Calculated properties

compound & method & energy referenced to the starting point [eV] \\
\hline
Si: the Si(001) surface with 1 Sb, 1 Si and 3 H added, structure 8f0b01 & PBEsol & -1.95 \\